Computed values

At the r2SCAN meta-GGA level, Mn₂IrRh₂PtAl₂ [No. 115] shows a net magnetic moment μ of 1.14 μ_B/atom.